Computed values

## CuNiV2O7 in Cc
PBEsol results
ΔEf: -1.72 eV/atom

## ordered HfPtSe2.5Te1.5 in Pm, point defect Sb_Se (site 3 of 5), 1 out of 10
r2SCAN+D3(BJ) results
mean density of states in a window of roughly ±0.4 eV centred on EF: 0.231 states/eV per atom

## AcFBrI in R3m, sheet, N = 2 layers
HSE06+D3(BJ) results
calculated VBM–CBM gap: 4.53 eV

## PtAg3 in Pm-3m, point defect Cu_Ag, 1 out of 24
r²SCAN results
length of lattice vector a: 4.039 angstrom
average distance from the dopant site to its 12 nearest neighbors: 2.814 angstrom
relative change in volume per atom: -0.921 %

## HfTa2N in P4/nmm
LDA results
mean density of states in a window of roughly ±0.4 eV centred on EF: 0.681 states/eV per atom

## Fe5Co3Pt8 in Pm, neutral point defect Co_Fe (site 4 of 5), 32-atom cell, μi = μi(pure element)
r²SCAN results
ΔEf: 0.37 eV

## GdHg, (110) film, t ≈ 13 Å, outermost Gd atoms replaced with Lu
HSE06 results
net magnetization: 2.35 μ_B/atom

## PtCu in I41/amd, neutral point defect Va_Pt, Pt-rich limit, 32-atom supercell
r²SCAN results
ΔEf: 1.10 eV

## Sr2Cu2CoO2Se2 in I4/mmm, (100) facet, d_slab = 7.8 Å
HSE06 results
net magnetization: 0.33 μ_B/atom

## Mn2FePtNi8 in Cm
PBEsol results
mean density of states in a window of roughly ±0.4 eV centred on EF: 0.903 states/eV per atom
spin polarization near the Fermi level: -4.96 %
max. atomic spin moment ms: 3.227 Bohr magnetons

## Ga4Al2As5Sb in P1
r²SCAN results
length of lattice vector a: 4.055 angstrom
b lattice parameter: 6.681 angstrom
length of lattice vector c: 10.72 angstrom

## UPAs in P4/nmm, (100) facet, d_slab = 7.6 Å
PBEsol+SOC results
remark: doubtful
net magnetization: 0.23 μ_B/atom

## ordered Cs0.5Rb0.5Mg0.5Cd0.5Sb in Pmm2
SCAN results
calculated VBM–CBM gap: 0.38 eV

## InAl5 in P4/mmm, (110) facet, d_slab = 6.3 Å
GAM results
remark: doubtful
mean density of states in a window of roughly ±0.2 eV centred on EF: 0.409 states/eV per atom

## Ti2GaN in R3m, (11-20) facet, d_slab = 8.9 Å
r²SCAN results
average distance from each atom to its closest neighbor: 2.177 angstrom
height difference between the highest and lowest nuclei in the film: 7.370 angstrom
smallest interatomic separation: 1.924 angstrom

## SrCa2Cu9 in C2/m, (100) facet, d_slab = 12.6 Å
r²SCAN results
remark: doubtful: the k-mesh, or the interpolation on it, may be too coarse
mean density of states in a window of roughly ±0.2 eV centred on EF: 0.362 states/eV per atom

## CrIr3 in Pm-3m
LDA results
mean density of states in a window of roughly ±0.4 eV centred on EF: 0.813 states/eV per atom
spin polarization near the Fermi level: 34.92 %
max. atomic spin moment ms: 1.490 Bohr magnetons

## Ti3VO8 in C222
PBEsol results
mean atomic volume: 11.2 Å^3/atom

## KNbO3 in Amm2, neutral point defect O_i, 30-atom cell, μi = μi(pure element)
r²SCAN results
ΔEf: 1.69 eV

## Ti3Ni4Ge2SnSi in Imm2
TM results
remark: doubtful: it includes the strain energy of another functional's geometry
enthalpy of mixing ΔH_mix from the Immm end members Ti3Ni4Ge2Si2 and Ti3Ni4Ge2Sn2: 3.828 meV/atom

## ordered W0.75Mo0.25S1.5Te0.5 in P3m1, neutral point defect Va_S (site 2 of 6), 36-atom cell, μi = μi(pure element)
MACE-MPA-0+D3(BJ) (machine-learned potential) results
ΔEf: 3.46 eV

## Sc5Au4In in P4/mmm
PET-OMat-S (machine-learned potential) results
mean atomic volume: 20.3 Å^3/atom

## TiCoPtGa, (100) film, t ≈ 10 Å, outermost Ga atoms replaced with Pb
r²SCAN results
calculated VBM–CBM gap: 0.00 eV

## Mg4Pd5Bi4 in R3m
PBEsol results
mean density of states in a window of roughly ±0.4 eV centred on EF: 0.352 states/eV per atom

## ordered Cd0.375Hg0.375Zn0.25Se in Cmm2, neutral point defect Va_Se (next to 3 Hg and 1 Zn), 32 atoms/cell
HSE06 results
calculated widest DOS gap near the Fermi level EF: 1.317 eV
calculated HOMO-LUMO gap: 1.317 eV

## hexagonal Ga2S3, point defect Mn_Ga (site 1 of 2), 1 out of 12
MACE-MPA-0 (machine-learned potential) results
substitution energy E_sub: 0.85 eV

## RuPt2NiAl4 in I4/mmm, neutral point defect Ru_Ni, 32 atoms/cell
r2SCAN+rVV10 results
mean density of states in a window of roughly ±0.4 eV centred on EF: 0.291 states/eV per atom

## ordered AgSn1.5Ge0.5Te3 in P-1, neutral point defect O_i, 36 atoms/cell
SOGGA results
mean density of states in a window of roughly ±0.4 eV centred on EF: 0.350 states/eV per atom

## Cs4RuO4 in I4/m
HSEsol results
remark: not the ground state
net magnetization: 0.22 μ_B/atom

## wurtzite ZnO in P63mc, Zr substituting for Zn, 1 in 18
PBEsol results
reflectivity at 589 nm: 3.620 %
RI at 589 nm: 1.461
extinction coefficient k at 589 nm: 0.085
RI at 193 nm: 2.036
extinction coefficient k at 193 nm: 0.823

## MgLaRu2Ge2 in P4mm, point defect Ag_Ru, 1 out of 8
HSE06 results
remark: doubtful: it includes the strain energy of another functional's geometry
substitution energy E_sub: 2.06 eV

## Hf4CuSi in P4/mcc
LDA+U results
mean density of states in a window of roughly ±0.4 eV centred on EF: 0.961 states/eV per atom